Computed values

At the DSH level, Se incorporated on the Si sublattice (site 1 of 7) in 21R-SiC in #160 (14.3% Se-doped) shows a computed highest occupied to lowest unoccupied eigenvalue gap of 0.000 eV.

According to BLYP, ZrNb5N6 in #187 has a density of states N(E) averaged over approximately E_F ± 0.4 eV of 0.259 states/eV per atom.

According to PET-MAD-S 1.6 (machine-learned potential), ordered LaP0.2Sb0.8 in #139 has a bulk modulus B_0 of 49 GPa.

According to hybrid DFT (HSE06), MgCd5Te6(010) surface in #8 (slab thickness = 20.6 Å) has a computed smallest direct gap of 2.053 eV.

According to HISS+SOC, a sheet of IrPS3Se in C2/m (1 layer) has an ionization potential (IP) of 6.81 eV.

According to GFN1-xTB (tight binding), Nb5Se4 in #87 has a density of states N(E) averaged over approximately E_F ± 0.4 eV of 1.652 states/eV per atom.

According to DFT (r2SCAN), Ga3AlAs2Sb2 in #38 has a unit cell dimension a of 4.181 Å, a length of lattice vector b of 8.356 Å and a c-axis length of 11.82 Å.

At the DFT (r2SCAN) level, ReMo2WB8 in #6 shows a theoretical density of 9.888 g/cm³, an average nearest-neighbor distance ⟨d_NN⟩ of 1.931 Å, a unit cell dimension a of 5.212 Å, a length of lattice vector b of 3.007 Å, a c-axis length of 7.161 Å and a conventional unit cell angle β of 104.0 degrees.

At the HSE06+D3(BJ) level, a neutral Bi-on-Te antisite defect (site 3 of 8) in Bi2Sb4SeTe8 in #156 (45-atom supercell, referenced to the pure elements) (remark: doubtful: it includes the strain energy of another functional's geometry) shows a defect formation enthalpy ΔH_f of 1.38 eV.

At the DFT (PBEsol) level, Mn incorporated on the Ta sublattice in M-YTaO4 (substitution level 1/4) shows a total magnetization of the cell of 2 Bohr magnetons and a largest local magnetic moment (spin contribution) of 1.673 Bohr magnetons.

At the r2SCAN+SOC level, a neutral Zn vacancy in Sc4IrPt2Zn in #166 (32-atom supercell, referenced to the pure elements) shows a defect formation enthalpy ΔH_f of 0.37 eV.

According to DFT (r2SCAN), the (110) surface of TaIr in P4/mmm (8.1 Å film) has a density of states N(E) averaged over approximately E_F ± 0.2 eV of 0.841 states/eV per atom.